First-principles data

We ran DD-PBE0 on HSE06 geometries on a substitutional Tc impurity at the Hf site in monoclinic hafnia (charge +2, spin 1/2, about C1 symmetry, nucleus: O with 1 Tc at 1.99 Å and 3 Hf at 2.21 to 2.33 Å, 1.99 Å from the atom with the most spin) and found that its isotropic ¹⁷O hyperfine coupling a is -0.94 MHz, its axial ¹⁷O hyperfine coupling b (A∥ = a + 2b) is -6.30 MHz, its quadrupole coupling eQVzz/h of ¹⁷O is -5.03 MHz and its net spin on the atom (in its Voronoi cell) is 0.022 electrons. When Hf on Al's site next to a vacancy of Al in alpha-Al2O3 (R-3c) (charge +1, spin 3/2, about C1 symmetry, nucleus: O with 3 Al at 1.84 to 2.00 Å, 3.06 Å from the atom with the most spin) is calculated with PBEsol on HSE06 geometries (remark: the ground state is unsure), the isotropic ¹⁷O hyperfine coupling a is -8.10 MHz, the axial ¹⁷O hyperfine coupling b (A∥ = a + 2b) is -29.4 MHz, the quadrupole coupling eQVzz/h of ¹⁷O is -8.10 MHz and the net spin on the atom (in its Voronoi cell) is 0.570 electrons.